DFT results

With r2SCAN+rVV10, we obtain for the reaction Hf(NMe2)4 → Hf(NMe2)3* + NMe2* (Hf(NMe2)4 = tetrakis(dimethylamido)hafnium) at a full inhibitor layer of ethanol (bound by EtOH → C2H5O* + ½ H2; 5.9 per nm²), less one molecule per cell, on Mo (110), bare (1.54 nm² cell) (remark: the inhibitors move aside, over an unknown barrier; the reference layer relaxed to a lower form) a d(Hf–N) of the reacting pair at the TS of 2.90 Å and a d(N–Mo) of the reacting pair at the TS of 2.43 Å.
Calculations on the reaction [C5H14NSi]* + HfI4 → I* + [C5H14NSi]HfI3* at a full inhibitor layer of (dimethylamino)trimethylsilane (bound by SiMe3(NMe2) → SiC5H14N* + ½ H2; 2.0 per nm²) on W (110), bare (1.48 nm² cell) with r2SCAN+rVV10 yield a d(Hf–N) of the reacting pair at the TS of 2.83 Å, a d(Hf–I) of the reacting pair at the TS of 3.00 Å and a d(I–W) of the reacting pair at the TS of 2.91 Å.
Calculations on the reaction [C6H4N3]* + HfCl4 → Cl* + [C6H4N3]HfCl3 at a full inhibitor layer of benzotriazole (bound by benzotriazole + OH* → C6H4N3* + H2O; 2.1 per nm²), less one molecule per cell, on amorphous SiO₂ with 4.1 OH/nm² (1.45 nm² cell) with r2SCAN+rVV10 (remark: an unconfirmed saddle; one patch of a glass that a learned potential made; the reference layer relaxed to a lower form; the slab has a lower form) yield a d(Hf–N) of the reacting pair at the TS of 2.16 Å, a d(Cl–Si) of the reacting pair at the TS of 2.12 Å, a d(Hf–Cl) of the reacting pair at the TS of 4.32 Å and a d(N–Si) of the reacting pair at the TS of 3.42 Å.
With r2SCAN+rVV10, we obtain for the reaction HfCp(NMe2)3 → Hf(C5H5)(NMe2)2* + NMe2* (HfCp(NMe2)3 = (cyclopentadienyl)tris(dimethylamido)hafnium) at a full inhibitor layer of butyl(dimethylamino)dimethylsilane (bound by SiMe2(nBu)(NMe2) → SiC8H20N* + ½ H2; 1.3 per nm²), less one molecule per cell, on Cu (111), bare (1.48 nm² cell) (remark: the inhibitors move aside, over an unknown barrier) a d(Hf–N) of the reacting pair at the TS of 3.19 Å, a d(Hf–Cu) of the reacting pair at the TS of 2.92 Å and a d(N–Cu) of the reacting pair at the TS of 1.94 Å.
With r2SCAN+rVV10, we obtain for the reaction HfCp(NMe2)3 → Hf(C5H5)(NMe2)2* + NMe2* (HfCp(NMe2)3 = (cyclopentadienyl)tris(dimethylamido)hafnium) at a full inhibitor layer of bis(dimethylamino)dimethylsilane (bound by SiMe2(NMe2)2 → SiC6H17N2* + ½ H2; 1.9 per nm²) on Ru (0001), bare (1.57 nm² cell) (remark: an unconfirmed saddle; the inhibitors move aside, over an unknown barrier) a d(Hf–N) of the reacting pair at the TS of 3.44 Å and a d(N–Ru) of the reacting pair at the TS of 2.16 Å.
With r2SCAN+rVV10, we obtain for the reaction N-H* + HfCl4 → N-HfCl3* + HCl at a full inhibitor layer of acetic acid (bound by AcOH + NH2* → C2H3O2* + NH3; 4.3 per nm²) on a-Si₃N₄ with an areal density of 4.3 per nm² for NH₂ and 4.3 per nm² for NH (1.16 nm² cell) (remark: one patch of a glass that a learned potential made; the slab has a lower form) a d(Hf–N) of the reacting pair at the TS of 2.13 Å, a d_short(N-H) of the reacting pairs at the TS of 1.44 Å, a larger reactive N-H separation at the transition state of 5.73 Å, a d(Hf–Cl) of the reacting pair at the TS of 3.83 Å and a d(H–Cl) of the reacting pair at the TS of 1.46 Å.